DFT results

## Y3Sc2InN6 (010) (space group Cmmm), film thickness 14.2 Å
r²SCAN results
electron affinity: 2.76 eV